Simulation summary

Fm-3m Au(100) deposited on Fm-3m MgO(100) | r2SCAN+rVV10 with HSE06 band edges (remark: this method failed a lab check: a barrier's change between two metals on one substrate) | electron barrier: 3.65 eV | hole barrier: 3.04 eV
Fm-3m Li2O(111)/P-3m1 MgAl2C2(10-11), lattice match 2 | r2SCAN+rVV10 with HSE06 band edges | valence offset (film less substrate): -3.37 eV | conduction offset (film less substrate): 0.773 eV
Sr2BeSi2O7 (P-42_1m) | r2SCAN | formation energy: -3.22 eV per atom
Pnma CaTiO3(010)/I4_1/a SrWO4(001) | r2SCAN+rVV10 with HSE06 band edges | valence offset (film less substrate): 1.53 eV | conduction offset (film less substrate): -0.495 eV
Pm-3m KMgF3(110)/I4_1/a SrAu2O4(110) | r2SCAN+rVV10 with HSE06 band edges | valence offset (film less substrate): -3.70 eV | conduction offset (film less substrate): 2.97 eV
TiN(001)–Hf-ended SrHfO3(101) interface | r2SCAN+rVV10 with HSE06 band edges | electron barrier: 1.65 eV
R-3c AlF3(01-12) on R-3 BaSnF6(01-12) | r2SCAN+rVV10 | work of separation: 1.30 J/m² | shortest distance across: 1.75 Å | interface dipole: 2.21 eV
P-3m1 SnS2(0001) on P-6m2 InSe(0001), fit 2 | r2SCAN+rVV10 | work of separation: 0.215 J/m² | shortest distance across: 3.48 Å | interface dipole: -0.0178 eV